Calculated properties

monoclinic VSi<sub>2</sub>O<sub>6</sub> [C2/c] | PBEsol | B<sub>0</sub> 112 GPa
tetragonal TiCoNiCu [P4mm] | PET-OMat-S (machine-learned potential) | B<sub>0</sub> 167 GPa
monoclinic Ba<sub>8</sub>Zn<sub>4</sub>N<sub>4</sub>SbAs<sub>2</sub>P [Cm] | PET-OMat-S (machine-learned potential) | B<sub>0</sub> 41 GPa
trigonal PdNi<sub>5</sub> [P-3m1] | EAM (force field) | B<sub>0</sub> 166 GPa
trigonal HgBiAs [P3m1] | PBEsol | B<sub>0</sub> 38 GPa
Mg2Cd2Te3Se [C2] | r2SCAN | B<sub>0</sub> 41 GPa
tetragonal RuIrCu [P4/nmm] | MACE-MPA-0 (machine-learned potential) | B<sub>0</sub> 230 GPa
hexagonal ZrRhAs [P-62m] | PBEsol | B<sub>0</sub> 191 GPa
rhombohedral CoPt<sub>3</sub>Al<sub>4</sub> [R3] | PET-OMat-S (machine-learned potential) | B<sub>0</sub> 175 GPa
triclinic ordered Si<sub>2</sub>Se<sub>0.5</sub>S<sub>0.5</sub> [P-1] | r2SCAN+rVV10 | B<sub>0</sub> 40 GPa
tetragonal Li<sub>2</sub>BeGeSe<sub>4</sub> [I-4] | r2SCAN | B<sub>0</sub> 42 GPa
orthorhombic Ir<sub>6</sub>Zn<sub>3</sub>AlGa<sub>2</sub> [Cmmm] | PBEsol | B<sub>0</sub> 244 GPa
tetragonal ordered BaSr<sub>0.5</sub>Ca<sub>0.5</sub>Bi [P-4m2] | r2SCAN | B<sub>0</sub> 25 GPa
Rh2Ni3 [R-3m] | PBEsol | B<sub>0</sub> 240 GPa
Ba5Ga2Bi5 [C2/m] | PET-OMAD-S (machine-learned potential) | B<sub>0</sub> 29 GPa
tetragonal PdPb<sub>2</sub> [I4/mcm] | HSE06 | B<sub>0</sub> 73 GPa
rhombohedral RhPt<sub>2</sub>Al<sub>4</sub> [R-3m] | PET-OMat-S (machine-learned potential) | B<sub>0</sub> 158 GPa
monoclinic YAu<sub>3</sub>Ga<sub>2</sub> [C2/m] | MACE-MPA-0 (machine-learned potential) | B<sub>0</sub> 89 GPa
hexagonal Zr<sub>6</sub>IrTeSe [P-62c] | PET-OMat-S (machine-learned potential) | B<sub>0</sub> 113 GPa
tetragonal ScMnPb [P4/nmm] | PBEsol | B<sub>0</sub> 85 GPa
monoclinic Ta<sub>3</sub>Mo<sub>3</sub>CN<sub>5</sub> [P2] | r2SCAN | B<sub>0</sub> 360 GPa
Hf2PtS4Se2 [P3m1] | BEEF-vdW | B<sub>0</sub> 27 GPa
tetragonal Sr<sub>5</sub>Ga<sub>2</sub>Bi [I4/mcm] | PBEsol | B<sub>0</sub> 27 GPa
rhombohedral MgY<sub>2</sub>CoO<sub>6</sub> [R-3] | PBEsol | B<sub>0</sub> 155 GPa